Computed values

B2 N1 P1 (space group No. 160), -1.5% (0001) biaxial strain / GFN1-xTB (tight binding) / strain energy E<sub>s</sub>: 6.190 meV/atom / average in-plane stress (tensile positive): -7.629 GPa
N4 Ta3 W3 (space group No. 99), +2.25% [001] uniaxial strain / r²SCAN (remark: doubtful) / strain energy E<sub>s</sub>: 7.216 meV/atom
silicon pyrophosphate (space group No. 176), +2% (0001) biaxial strain / PET-OMAD-S (machine-learned potential) / strain energy E<sub>s</sub>: 4.166 meV/atom / average in-plane stress (tensile positive): 2.772 GPa
Ruddlesden–Popper Li<sub>2</sub>SrNb<sub>2</sub>O<sub>7</sub> (space group No. 139), -1% (001) biaxial strain / GGA-PBEsol / strain energy E<sub>s</sub>: 2.566 meV/atom / average in-plane stress (tensile positive): -3.462 GPa
alpha-molybdenum trioxide, [100] axis strained by +2%, remaining dimensions unchanged / LDA / strain energy E<sub>s</sub>: 0.664 meV/atom / uniaxial stress σ (positive in tension): 0.882 GPa
ordered Sn<sub>0.75</sub>Ge<sub>0.25</sub> (space group No. 12), -0.75% [100] uniaxial strain / SevenNet-0 (machine-learned potential) (remark: doubtful: it relaxed to a cell whose proportions differ from the given one's by over 8%) / strain energy E<sub>s</sub>: 0.489 meV/atom / uniaxial stress σ (positive in tension): -0.786 GPa
Bi1 Se4 Ta1, two-dimensional crystal, in-plane uniaxial ε = +0.5%, ⊥ shortest lattice translation / PET-OMat-S (machine-learned potential) / strain energy E<sub>s</sub>: 0.138 meV/atom / uniaxial stress (tension positive): 0.212 N/m
Ta2Nb2CN3 (space group P-6m2), +1.6% biaxial strain in the (0001) plane, other dimensions held / SevenNet-l3i5 (machine-learned potential) / strain energy E<sub>s</sub>: 11.00 meV/atom / average in-plane stress (tensile positive): 9.319 GPa
α-cesium chloride (space group No. 221), -0.75% (111) biaxial strain / GGA-PBEsol / strain energy E<sub>s</sub>: 0.489 meV/atom / average in-plane stress (tensile positive): -0.256 GPa
RbCuScN2 (space group P-4m2), +2% uniaxial strain along [100] / SevenNet-l3i5 (machine-learned potential) / strain energy E<sub>s</sub>: 1.750 meV/atom / uniaxial stress σ (positive in tension): 1.470 GPa
Hf2 O6 Pb1 Sr1 (space group No. 25), -1.5% (001) biaxial strain / GGA-PBE (remark: doubtful) / strain energy E<sub>s</sub>: 6.003 meV/atom
hexagonal rubidium arsenide, (0001) biaxial strain, ε<sub>∥</sub> = +2%, ε<sub>⊥</sub> = 0 / PBE+D4 / strain energy E<sub>s</sub>: 3.180 meV/atom / average in-plane stress (tensile positive): 0.502 GPa